Calculated properties

compound	space group	system	theory	energy in LDA above the mixture of its competing phases [meV per atom]
Pt3Sn2	Cmcm, no. 63	compare: mixture	LDA against the same mixture relaxed again	39
Cs3LaF6	Ia-3	compare: mixture	LDA against the same mixture relaxed again	65
Ba7Ta8O24	Pm-3m, no. 221	compare: mixture	LDA against the same mixture relaxed again	-31
Sr3Y8CuF32	Cm, no. 8	compare: mixture	LDA against the same mixture relaxed again	64
ZnHfO3	R-3c, no. 167	compare: mixture	LDA against the same mixture relaxed again	105
SrNi7Al8	R3m	compare: mixture	LDA against the same mixture relaxed again	46
Sr15LaAcHf15O48	P1, no. 1	compare: mixture	LDA against the same mixture relaxed again	17
BaAu5	P6/mmm, no. 191	compare: mixture	LDA against the same mixture relaxed again	-63
CuAl31As31I	R3m	compare: mixture	LDA against the same mixture relaxed again	25
Hf2GeSi3	Pmmn, no. 59	compare: mixture	LDA against the same mixture	-38
Ta2Au6Al	C2/m	compare: mixture	LDA against the same mixture relaxed again	-6
Mg5Tc2N8	Pm, no. 6	compare: mixture	LDA against the same mixture relaxed again	79
Y5Cu4Sb3	P-3m1, no. 164	compare: mixture	LDA against the same mixture relaxed again	57
Pt3Rh6Se16	P2/m	compare: mixture	LDA against the same mixture relaxed again	54
Ir2PtGe7	I4/mmm, no. 139	compare: mixture	LDA against the same mixture relaxed again	7
BaAc3Cu2N4	Amm2, no. 38	compare: mixture	LDA against the same mixture relaxed again	-29
ScCuSb	F-43m, no. 216	compare: mixture	LDA against the same mixture relaxed again	114
SrLa7Zr6N14	R-3, no. 148	compare: mixture	LDA against the same mixture relaxed again	25
Mo5OsSi12	C2/m, no. 12	compare: mixture	LDA against the same mixture relaxed again	54
NiP	Pbca, no. 61	compare: mixture	LDA against the same mixture relaxed again	19
Zr2MoAl3	P63/mmc, no. 194	compare: mixture	LDA against the same mixture relaxed again	62
Mn3WN4	Pmn21	compare: mixture	LDA against the same mixture relaxed again	-21
NaCu6Rh9O18	P31m, no. 157	compare: mixture	LDA against the same mixture relaxed again	34
Re23OsAl24Si24	Amm2	compare: mixture	LDA against the same mixture relaxed again	47